At the hybrid DFT (HSE06) level, BaHf2As2 (I4/mmm) shows an atomic volume of 26.0 Å3/atom. According to optB86b-vdW, Sn2SSeTe2 (P3m1) ((0001) plane strained biaxially by +1%) has an atomic volume of 27.4 Å3/atom.